Computed values

| formula | space group | system | theory | calculated bandgap [eV] |
|---|---|---|---|---|
| PbCu₂O₃ (lead copper oxide) | Cmmm, No. 65 | keeping the CaCu₂O₃ lattice | HISS | 0.00 |
| H₄MnO₂F₂ | C2/m, No. 12 | - | HSE12s | 5.48 |
| Ba₃Bi₂P₄ (barium bismuth phosphide) | C2/c, No. 15 | - | WC | 0.38 |
| GaAl7P2As6 | Pm | +2% biaxial strain in the (100) plane | M06-2X | 4.00 |